Computed values

## cluster of 6 In atoms on Ru(0001), energetically best arrangement flat on the substrate
r2SCAN+rVV10 results
closest In···In contact within the cluster: 2.99 angstrom
d_min(Ru_surf): 2.67 angstrom
cluster charge by Bader (QTAIM) partitioning: 1.32 e
net Hirshfeld spin moment of the cluster: 0.0 μB
adhesion energy from a single-point free-cluster reference at the supported geometry (positive if bound): 13.81 eV

## a 4-atom In cluster on Si(111), with one H on each top Si atom, lowest heaped or upright form
r2SCAN+rVV10 results
closest In···In contact within the cluster: 2.92 angstrom
d_min(H_surf): 2.47 angstrom
cluster charge by Bader (QTAIM) partitioning: 0.50 e
net Hirshfeld spin moment of the cluster: 1.7 μB
adhesion energy from a single-point free-cluster reference at the supported geometry (positive if bound): 1.02 eV

## cluster of 6 In atoms on Mo(110), lowest-energy 3D or upright configuration
r2SCAN+rVV10 results
closest In···In contact within the cluster: 2.90 angstrom
d_min(Mo_surf): 2.69 angstrom
cluster charge by Bader (QTAIM) partitioning: -0.10 e
net Hirshfeld spin moment of the cluster: 0.0 μB
adhesion energy from a single-point free-cluster reference at the supported geometry (positive if bound): 12.19 eV

## a 5-atom In cluster on a free monolayer of MoS2, with one top S in 16 missing, lowest heaped or upright form
r2SCAN+rVV10 results
closest In···In contact within the cluster: 3.02 angstrom
d_min(S_surf): 2.79 angstrom
cluster charge by Bader (QTAIM) partitioning: 1.48 e
net Hirshfeld spin moment of the cluster: 0.5 μB
adhesion energy from a single-point free-cluster reference at the supported geometry (positive if bound): 4.87 eV

## monolayer WSe2 with an adsorbed In_3 cluster, energetically best arrangement flat on the substrate
r2SCAN+rVV10 results
closest In···In contact within the cluster: 3.03 angstrom
d_min(Se_surf): 2.84 angstrom
cluster charge by Bader (QTAIM) partitioning: 0.56 e
net Hirshfeld spin moment of the cluster: 0.7 μB
adhesion energy from a single-point free-cluster reference at the supported geometry (positive if bound): 1.42 eV

## a 4-atom In cluster on TiN(111), with a full layer of O in the places of the next N, lowest flat-lying form
r2SCAN+rVV10 results
remark: an idealized termination
closest In···In contact within the cluster: 3.74 angstrom
d_min(O_surf): 2.31 angstrom
cluster charge by Bader (QTAIM) partitioning: 3.07 e
net Hirshfeld spin moment of the cluster: 0.0 μB
adhesion energy from a single-point free-cluster reference at the supported geometry (positive if bound): 7.15 eV

## MgO(100)-supported In_3 cluster (bare support), lowest-energy 3D or upright configuration
r2SCAN+rVV10 results
closest In···In contact within the cluster: 2.85 angstrom
d_min(O_surf): 2.37 angstrom
cluster charge by Bader (QTAIM) partitioning: -0.13 e
net Hirshfeld spin moment of the cluster: 0.8 μB
adhesion energy from a single-point free-cluster reference at the supported geometry (positive if bound): 1.61 eV

## In_3/α-Al2O3(0001) (clean surface), energetically best arrangement flat on the substrate
r2SCAN+rVV10 results
remark: the flat form isn't level
closest In···In contact within the cluster: 2.92 angstrom
d_min(O_surf): 2.25 angstrom
cluster charge by Bader (QTAIM) partitioning: 0.39 e
net Hirshfeld spin moment of the cluster: 0.7 μB
adhesion energy from a single-point free-cluster reference at the supported geometry (positive if bound): 3.05 eV

## a 3-atom In cluster on bare AlN(10-10), lowest flat-lying form
r2SCAN+rVV10 results
closest In···In contact within the cluster: 2.89 angstrom
d_min(N_surf): 2.28 angstrom
cluster charge by Bader (QTAIM) partitioning: 0.34 e
net Hirshfeld spin moment of the cluster: 0.5 μB
adhesion energy from a single-point free-cluster reference at the supported geometry (positive if bound): 4.66 eV

## a 4-atom In cluster on Ta(110), lowest flat-lying form
r2SCAN+rVV10 results
closest In···In contact within the cluster: 3.00 angstrom
d_min(Ta_surf): 2.89 angstrom
cluster charge by Bader (QTAIM) partitioning: -0.75 e
net Hirshfeld spin moment of the cluster: 0.0 μB
adhesion energy from a single-point free-cluster reference at the supported geometry (positive if bound): 8.58 eV

## a 5-atom In cluster on Al(111), lowest flat-lying form
r2SCAN+rVV10 results
closest In···In contact within the cluster: 3.06 angstrom
d_min(Al_surf): 2.88 angstrom
net Hirshfeld spin moment of the cluster: 0.0 μB
adhesion energy from a single-point free-cluster reference at the supported geometry (positive if bound): 6.52 eV

## cluster of 4 In atoms on W(110), energetically best arrangement flat on the substrate
r2SCAN+rVV10 results
closest In···In contact within the cluster: 3.03 angstrom
d_min(W_surf): 2.79 angstrom
cluster charge by Bader (QTAIM) partitioning: 0.12 e
net Hirshfeld spin moment of the cluster: 0.0 μB
adhesion energy from a single-point free-cluster reference at the supported geometry (positive if bound): 9.30 eV

## In 3-atom cluster on α-cristobalite SiO2(101) with 4.9 F per square nanometre, lowest-energy 3D or upright configuration
r2SCAN+rVV10 results
closest In···In contact within the cluster: 2.90 angstrom
d_min(O_surf): 3.49 angstrom
cluster charge by Bader (QTAIM) partitioning: 0.13 e
net Hirshfeld spin moment of the cluster: 2.9 μB
adhesion energy from a single-point free-cluster reference at the supported geometry (positive if bound): 0.39 eV